When Ga incorporated on the Al sublattice neighboring an Al-site vacancy in theta-aluminum(III) oxide (charge -2, spin 1/2, on the Al site with 4 O at a mean 1.77 Å and the Al site with 4 O at a mean 1.77 Å, about C1 symmetry, nucleus: Al with 6 O at 1.84 to 2.05 Å, 1.89 Å from the atom with the most spin) is calculated with r²SCAN on HSE06 geometries, the ²⁷Al C_Q is 3.79 MHz and the site spin magnetisation (Voronoi-cell integration) is -0.006 electrons. We ran PBEsol on HSE06 geometries on Mg on Al's site next to interstitial H in wurtzite AlN in P63mc (charge +1, spin 1/2, about Cs symmetry, nucleus: Al with 4 N at 1.89 Å, 2.9 Å from the atom with the most spin) and found that its ²⁷Al C_Q is 1.34 MHz and its site spin magnetisation (Voronoi-cell integration) is -0.002 electrons.